{"formula": "orthorhombic Fe5Ni", "sg": "Cmmm, no. 65", "case": "(100) face, 4.0 Å thin film", "xc": "EAM (force field)", "surface energy [J/m2]": 1.50}